Computed values

When the aqueous [Cu(C₆H₄O₂)(H₂O)₂] complex (distorted tetrahedral, doublet, ligand bound by 2 phenolic O; ligand, in any protonation state: catecholate) is calculated with ωB97M-V/SMD//B3LYP-D4 with no outer waters (remark: a ligand is largely a radical, so the oxidation state is only formal), the lowest Wiberg bond order from Cu to the ligand's phenolic O is 0.13, the highest Wiberg bond order from Cu to the ligand's phenolic O is 0.14, the lowest Wiberg bond order from Cu to water is 0.10 and the highest Wiberg bond order from Cu to water is 0.11.